Simulation summary

Calculations on TaNbCr2Mo8 (C2/m) with AM05 (remark: doubtful: it includes the strain energy of another functional's geometry) yield a ΔE_mix vs. Cmmm NbCrMo4 and Cmmm TaCrMo4 of 0.003 meV/atom.